Simulation summary

Compound & Symmetry & Theory & Number of electrons in occupied 4d states per Nb atom & Normalized first moment of the occupied Nb 4d projected density of states about E$_{F}$ [eV] & Number of electrons in occupied 3d states per V atom & Normalized first moment of the occupied V 3d projected density of states about E$_{F}$ [eV] & Number of electrons in occupied 2p states per B atom & Normalized first moment of the occupied B 2p projected density of states about E$_{F}$ [eV] \\
\hline
Nb3V2B6 & Cmmm & r2SCAN & 4.1 & -3.72 & 3.8 & -2.36 & 2.5 & -5.00 \\